Calculated properties

compound & space group & method & remark & K/G & v$_{l}$ [km/s] & shear sound velocity [km/s] & Debye sound velocity v$_{D}$ [km/s] & Debye temperature θ$_{D}$ [K] & minimum lattice contribution to the thermal conductivity [W/mK] \\
\hline
La6PdSe5 & C2/m & r²SCAN+rVV10 & metallic, and in good metals electrons carry most of the heat & 2.22 & 4.20 & 2.23 & 2.49 & 244 & 0.52 \\
GaPPd$_{5}$ & P4/mmm, tetragonal & DFT-r2SCAN & metallic, and in good metals electrons carry most of the heat & 2.67 & 5.16 & 2.58 & 2.90 & 352 & 0.96 \\
monoclinic C7H5AgN2 & P2_1/c, #14 & r²SCAN+rVV10 & - & 2.54 & 3.65 & 1.85 & 2.08 & 288 & 0.89 \\
Cu$_{2}$Se$_{2}$TeZr & C2/m, monoclinic & DFT-r2SCAN & - & 2.01 & 3.44 & 1.88 & 2.10 & 218 & 0.49 \\
RhTaTiW & P4mm, tetragonal & DFT-r2SCAN & metallic, and in good metals electrons carry most of the heat & 3.38 & 4.84 & 2.23 & 2.51 & 298 & 0.82 \\
ordered In$_{0.5}$Ga$_{0.5}$N & Pmc2$_{1}$, orthorhombic & DFT-r2SCAN & - & 2.11 & 6.38 & 3.44 & 3.84 & 482 & 1.3 \\
Ga$_{5}$LaPt & P4/mmm, tetragonal & DFT-r2SCAN & metallic, and in good metals electrons carry most of the heat & 1.78 & 4.26 & 2.41 & 2.68 & 295 & 0.69 \\
As$_{2}$Ba$_{6}$NP & P2$_{1}$/c, monoclinic & r²SCAN+rVV10 & - & 2.66 & 3.30 & 1.65 & 1.85 & 169 & 0.34 \\